Simulation summary

| crystal | symmetry | case | method | hole deformation potential [eV] |
|---|---|---|---|---|
| AlBi3S6 | #11 | temperature: 600, bands: hse06, carriers: holes, doping: 19 | strained cells' levels (r2SCAN, without spin-orbit coupling) | 1.8 |
| BiInTe | #62 | temperature: 300, bands: hse06, carriers: holes, doping: 19 | strained cells' levels (r2SCAN, without spin-orbit coupling) | 1.9 |